Within hybrid DFT (HSE06), ordered ZrS1.5Se0.5 (P3m1) is found to have a theoretical band-gap energy of 1.16 eV.